Computed values

An atomically thin sheet of trigonal ordered InSe$_{0.5}$S$_{0.5}$ (P3m1, no. 156) (3-layer-thick film) was studied in HSE06@PBE (remark: doubtful), where its electron affinity χ equals 4.6 eV.
Within HSE06+D3(BJ), the (11-20) surface of In2Ga3PAs4 (R3m) (4.1 Å film) is found to have an electron affinity χ of 3.4 eV.
trigonal AuGaTe$_{2}$(11$\bar{2}$0) surface (P3m1, no. 156) (8.8-Å-thick slab) was studied in PBE+D3(BJ), where its electron affinity χ equals 4.2 eV.
Within r2SCAN+rVV10, the (11-20) surface of InGaAlAs3 (P3m1) (10.3 Å film) is found to have an electron affinity χ of 4.2 eV.
A (001) slab of monoclinic YNbO$_{4}$ (yttrium niobate) (P2/c, no. 13) (10.5-Å-thick slab) was studied in DFT-LDA, where its electron affinity χ equals 3.9 eV.
The (11-20) surface of α-GeTe (R3m) (12.7 Å film) was studied in DFT-LDA, where its electron affinity χ equals 4.3 eV. In the lab, GeTe (R3m) shows an electron affinity of 4.2 eV (2e+20 carriers per cm³, from Al-Al2O3-GeTe junction, tunnelling).
Within r2SCAN+D3(BJ)-ATM, a thin film exposing the (010) face of Hg$_{2}$ZnTe$_{3}$ (~13 Å thick ({110} of the parent cubic lattice), outermost Te replaced by S) is found to have an electron affinity χ of 4.7 eV.
Within LAK, an atomically thin sheet of monoclinic ordered Sn$_{0.5}$Ge$_{0.5}$Sb$_{2}$Te$_{4}$ (C2/m, no. 12) (2-layer-thick film) is found to have an electron affinity χ of 4.1 eV.